DFT results

indium on the hafnium site near the interface of a-HfO2 on a-In2O3, 0.4 Å into the amorphous HfO2 from interface 1, at a site bonded to 6 O by r²SCAN (remark: one site in one model; involves a charge at which the stack's own anions bond to each other; not converged with the cell's size; the same calculation in HSE06 missed its lab check) => E_t − E_v (+1/-1), a-In2O3 0.66 eV